Computed values

## monoclinic Te2Y5 (C2/c)
r²SCAN+rVV10 results
ΔH_f: -0.82 eV/atom

## triclinic C10H5F3N4S (P-1)
r²SCAN+rVV10 shifted to the HSE06 gap results
refractive index at 589 nm in a direction 36° from the b axis: 1.53
index of refraction at 589 nm along a principal axis tilted 43° from a: 2.01
refractive index n for 589 nm light polarised at 31° to the c axis: 2.51